DFT results

Compound, Symmetry, Functional, Volume [Å³ per atom]
As1 O4 Ta1, Pnna, HSE06, 13
Cu8 Ga7 O16 Y1, C2/m, PBEsol, 11
Rh1 Sb1 Se1, P2₁3, r²SCAN, 20
rhombohedral Laves phase Sm₂Rh₃Ga, -, r²SCAN, 18